Within OFR2, Zn substituting for Al (site 2 of 2) in Ag3CuAl2 (P3m1) (1 in 8) (remark: doubtful: it includes the strain energy of another functional's geometry) is found to have a substitution energy of -0.05 eV.

Within r2SCAN+rVV10, Cu substituting for Pd (Cu_Pd) (site 2 of 4) in Pd₉Y₂La (P4/mmm) (1 in 18) is found to have a substitution energy of 0.62 eV.

Within BEEF-vdW, Zn substituting for Al (Zn_Al) (5-fold site) in Al₈Ag₃Y₃ (C2/m) (1 in 16) (remark: doubtful: it includes the strain energy of another functional's geometry) is found to have a substitution energy of -0.11 eV.

B substituting for N (B_N) in InTi₂N MAX phase (1 in 8) was studied in PET-OMat-S (machine-learned potential), where its substitution energy equals 2.36 eV.

Within MS1, Pb substituting for In (site 1 of 2) in In2GaAl3P6 (P3m1) (1 in 6) (remark: doubtful: it includes the strain energy of another functional's geometry) is found to have a substitution energy of 1.80 eV.

O substituting for N (O_N) (site 1 of 3) in Nb₄Ta₂CN₅ (P6̄m2) (1 in 20) was studied in HSE06, where its substitution energy equals -1.68 eV.

Sb substituting for Si (next to 1 Ge and 3 Si) in Si2GeSn (P2/m) (1 in 16) was studied in MACE-MPA-0 (machine-learned potential), where its substitution energy equals 0.24 eV.

Within r²SCAN, Al substituting for Zn (Al_Zn) (next to 4 Ir and 6 Zn) in Zn₇Ir₅Sr (C2) (1 in 14) is found to have a substitution energy of -0.75 eV.

Mo substituting for Cr (Mo_Cr) in Rh₂CrSb (I4/mmm) (1 in 8) was studied in PBEsol, where its substitution energy equals 0.69 eV.

Within OFR2, Ga substituting for Al (Ga_Al) in Al₂Pd₄YLa (P6̄m2) (1 in 8) (remark: doubtful: it includes the strain energy of another functional's geometry) is found to have a substitution energy of 0.16 eV.

Pb substituting for Al in Rh2PtAl (I-4m2) (1 in 8) was studied in LDA (remark: doubtful: it includes the strain energy of another functional's geometry), where its substitution energy equals 2.54 eV.

N substituting for Se (N_Se) (site 3 of 4) in 6R-TaSe₂ (1 in 16) was studied in rVV10, where its substitution energy equals 0.54 eV.